First-principles data

amorphous SiO₂ with a surface OH density of 4.1 nm⁻², band of the rock of CH3 bonded to C (mixed with the skeletal bend at N bonded to two C and Hf; skeletal bend at Hf bonded to three N and O; the 3rd highest in wavenumber of 3 such; one mode per cell) at the reacting site before the step O-H* + O-Hf(NEtMe)3* → (O)2Hf(NEtMe)2* + HNEtMe (earlier: Hf(NEtMe)4 binds at O-H and loses NEtMe as HNEtMe), 1.5 nm² supercell by GGA-PBEsol (remark: not checked against measurements; one small patch, and a learned potential made the glass; rough, from few k-points) => IR intensity per cell summed over both in-plane directions 20 km/mol